Calculated properties

Compound  Symmetry  Case  Method  Result
Cd3Se2S  Cmc21  (010) facet, 7.4 Å thin film  r2SCAN  E_surf 0.34 J/m2
B3N2P  Cm  (010) facet, 8.0 Å thin film  PBE+D3(BJ)  DOS near EF (about ±0.2 eV) 0.066 states/eV per atom
ordered ZnS0.6Se0.4  Cm  neutral S monovacancy (site 3 of 3), 30-atom supercell, referenced to the pure elements  r2SCAN  ΔEf 4.11 eV
luzonite-type In0.25Ga0.75P  -  -  GFN1-xTB (tight binding)  polycrystalline shear wave velocity 2.958 km s⁻¹; Debye temperature from elastic constants 344.8 K